Calculated properties

crystal, symmetry, case, theory, formation energy from the elements [eV per atom]
HfS4Sn, C2/m, "sheet, 1-layer slab", PBE+D3(BJ), -0.99
RuCuAl2, Cmme, -, MACE-MPA-0 (machine-learned potential), -0.52
Hf4CN3, C2/m, -, DFT (PBE), -1.62
CsZrBr3, P63/mmc, -, DFT (PBEsol), -1.58